Calculated properties

Formula  Space group  Case  Functional  Remark  Result  experiment
monoclinic Eu<sub>2</sub>NbVO<sub>6</sub>  No. 14  -  r2SCAN+U  -  shortest Nb–O distance 1.99 Å; shortest V–O distance 2.05 Å; shortest Eu–O distance 2.44 Å  -
cubic MnPdAuAl  No. 216  -  r2SCAN with spin–orbit coupling  -  magnetic polarization J (spin only) 0.84 T  -
tetragonal ThPd<sub>6</sub>Pb  No. 123  -  DFT (r2SCAN)  -  shortest Pd–Pb distance 2.91 Å; nearest-neighbour Pd–Pd distance 2.91 Å; shortest Th–Pd distance 2.92 Å  -
rhombohedral K<sub>3</sub>Mn<sub>2</sub>O<sub>8</sub>  No. 166  -  r2SCAN+U  -  ⟨V<sub>Bader</sub>⟩(K) 18.4 Å³; ⟨V<sub>Bader</sub>⟩(Mn) 7.1 Å³; ⟨V<sub>Bader</sub>⟩(O) 16.3 Å³  -
cubic Rb<sub>2</sub>UNpSe<sub>6</sub>  No. 225  -  r2SCAN+rVV10  -  magnetic polarization J 0.11 T  -
tetragonal K<sub>3</sub>MnCl<sub>7</sub>  No. 127  -  r2SCAN+U+rVV10  -  convex hull distance ΔE<sub>hull</sub> 57 meV/atom; calculated density 2.39 g cm⁻³  -
hexagonal Sc<sub>3</sub>Pd<sub>3</sub>Zn<sub>2</sub>  No. 193  -  DFT (r2SCAN)  -  spectral width of the indefinite-permittivity range 0.00 eV; mean imaginary dielectric constant ε₂ due to interband transitions at wavelengths of 800 to 2500 nm 50  -
C4H10TeS2Br4  P1  -  r2SCAN+rVV10  -  convex hull distance ΔE<sub>hull</sub> 15 meV/atom; cohesive energy 3.51 eV/atom; calculated density 2.87 g cm⁻³; SOC-corrected formation energy -0.232 eV/atom  -
CsBa2NpI8  P2/m  -  r2SCAN+U  -  convex hull distance ΔE<sub>hull</sub> 73 meV/atom; calculated density 4.23 g cm⁻³  -
orthorhombic Mn<sub>2</sub>(SO<sub>3</sub>)(OH)<sub>2</sub>  No. 62  -  r2SCAN+U  -  Mn 3d PDOS per atom integrated over occupied states 5.2; occupied Mn 3d band center relative to the valence band maximum -2.52 eV; H 1s PDOS per atom integrated over occupied states 0.3; occupied H 1s band center relative to the valence band maximum -6.97 eV; S 3p PDOS per atom integrated over occupied states 2.1; occupied S 3p band center relative to the valence band maximum -6.47 eV  -
monoclinic SrMgCo<sub>2</sub>F<sub>8</sub>  No. 10  -  r2SCAN+U  -  Pugh's ductility index (B/G) 2.15; P-wave velocity V<sub>P</sub> 5.16 km/s; transverse acoustic velocity 2.76 km/s; v<sub>m</sub> 3.09 km/s; θ<sub>D</sub> 390 K; minimal lattice thermal conductivity (k<sub>min</sub>) 1.1 W/(m K)  -
rhombohedral Hf<sub>5</sub>Ga<sub>2</sub>C<sub>3</sub>  No. 166  -  DFT (r2SCAN)  metallic, and in good metals electrons carry most of the heat  electronic heat conductivity λ<sub>e</sub> at room temperature by the Wiedemann–Franz–Lorenz law 35 W/(m K); Pugh's ductility index (B/G) 1.33; P-wave velocity V<sub>P</sub> 5.32 km/s; transverse acoustic velocity 3.26 km/s; v<sub>m</sub> 3.60 km/s; θ<sub>D</sub> 430 K; minimal lattice thermal conductivity (k<sub>min</sub>) 1.1 W/(m K)  -
Hf3AgN  Cmcm  -  DFT (r2SCAN)  -  L* 78; CIELAB a* -5; CIELAB b* (+ yellow, − blue) 6; C* value in CIELAB color space 8  -
tetragonal Y<sub>2</sub>RuRh  No. 123  -  DFT (r2SCAN)  -  reflectance (λ = 450 nm) 37 %; reflectance (λ = 550 nm) 44 %; reflectance (λ = 633 nm) 47 %; reflectance (λ = 650 nm) 49 %  -
Sr2Ir4ZnSb3  P-4m2  -  DFT (r2SCAN)  -  E<sub>f</sub> -0.56 eV/atom  -
tetragonal Hf<sub>8</sub>AgZn<sub>3</sub>  No. 123  -  DFT (r2SCAN)  -  density of states at the Fermi level with spin-orbit coupling 0.61 per eV per atom  -
tetragonal ZnGa<sub>4</sub>Al<sub>4</sub>  No. 139  -  DFT (r2SCAN)  -  ⟨V<sub>Bader</sub>⟩(Zn) 15.6 Å³; ⟨V<sub>Bader</sub>⟩(Ga) 18.4 Å³; ⟨V<sub>Bader</sub>⟩(Al) 14.4 Å³  -
RbUTe2Cl  P21/m  -  r2SCAN+rVV10  -  convex hull distance ΔE<sub>hull</sub> 73 meV/atom; cohesive energy 4.09 eV/atom; calculated density 5.41 g cm⁻³; SOC-corrected formation energy -1.468 eV/atom  -
monoclinic Ni<sub>4</sub>B<sub>3</sub>  -  -  DFT (r2SCAN)  -  shear modulus 101 GPa; elastic modulus (E) 266 GPa; Poisson's ratio ν 0.31; calculated density 7.60 g cm⁻³; bulk modulus B 227 GPa; universal anisotropy index (5G_V/G<sub>R</sub> + K<sub>V</sub>/K<sub>R</sub> − 6) 0.63  density 7.43 g/cm³ (monoclinic, theoretical density)
monoclinic C<sub>6</sub>Te<sub>2</sub>F<sub>12</sub>  No. 14  -  r2SCAN+rVV10  -  average C Bader charge 1.11 e; average Te Bader charge 0.73 e; average F Bader charge -0.68 e  -
CsK2OI  P4/mmm  -  r2SCAN+rVV10 shifted to the HSE06 gap  -  ordinary-ray index of refraction at a wavelength of 589 nm 1.82; c-axis refractive index at 589 nm 1.83  -
monoclinic CaNi<sub>3</sub>(P<sub>2</sub>O<sub>7</sub>)<sub>2</sub>  No. 14  -  r2SCAN+U  -  Ni 3d PDOS per atom integrated over occupied states 8.2; occupied Ni 3d band center relative to the valence band maximum -2.32 eV; P 3p PDOS per atom integrated over occupied states 1.1; occupied P 3p band center relative to the valence band maximum -5.67 eV; O 2p PDOS per atom integrated over occupied states 5.1; occupied O 2p band center relative to the valence band maximum -3.31 eV  -
rhombohedral MnGe<sub>3</sub>I<sub>8</sub>  No. 166  -  r2SCAN+U+rVV10  -  m<sub>h</sub> (∥ ab) 1.4 m_0; hole eff. mass (c direction) 3.0 m_0  -
tetragonal YRuRhSi<sub>2</sub>  No. 119  -  DFT (r2SCAN)  -  average Y Bader charge 1.79 e; average Ru Bader charge -1.11 e; average Rh Bader charge -1.19 e; average Si Bader charge 0.25 e  -
rhombohedral CaPd<sub>4</sub>ZnSb<sub>2</sub>  No. 166  121Sb Mössbauer spectroscopy  DFT (r2SCAN)  -  antimony isomer shift referenced to InSb 1.36 mm/s; Sb quadrupole coupling constant -1.50 mm/s; Sb-site V<sub>zz</sub> 3.41 ×10²¹ V/m²; asymmetry parameter of the electric field gradient at Sb 0.00  -
tetragonal Mn<sub>2</sub>Ni<sub>9</sub>In  No. 123  -  DFT (r2SCAN)  -  In 5p PDOS per atom integrated over occupied states 2.6; centre of gravity of the occupied In 5p states with respect to the Fermi energy -4.10 eV  -
orthorhombic Tl<sub>2</sub>CdBr<sub>3</sub>Cl  No. 71  -  r2SCAN+rVV10  -  c-axis electron effective mass 0.26 m_0; electron effective mass m<sub>e</sub>* along the b direction 0.41 m_0; electron m* (∥ a) 0.43 m_0  -
orthorhombic Bi<sub>2</sub>MnSbO<sub>8</sub>  No. 65  -  r2SCAN+U  -  atomic volume 13.1 A^3/atom  -
tetragonal Zr<sub>5</sub>CoZn<sub>4</sub>  No. 123  -  DFT (r2SCAN)  -  L* 78; CIELAB a* 0.00; CIELAB b* (+ yellow, − blue) 3; C* value in CIELAB color space 3  -
monoclinic GaAsO<sub>3</sub>  No. 8  -  DFT (r2SCAN)  elastically unstable  stiffness matrix element C<sub>46</sub> 8.8 GPa  -
cubic K<sub>6</sub>Na<sub>15</sub>Tl<sub>18</sub>H  No. 200  -  DFT (r2SCAN)  -  calculated band-gap energy 0.15 eV  -
triclinic C<sub>11</sub>H<sub>13</sub>N<sub>3</sub>O<sub>8</sub>  No. 2  -  r2SCAN+rVV10  -  average C Bader charge 0.86 e; average H Bader charge 0.33 e; average O Bader charge -1.23 e; average N Bader charge -1.30 e  -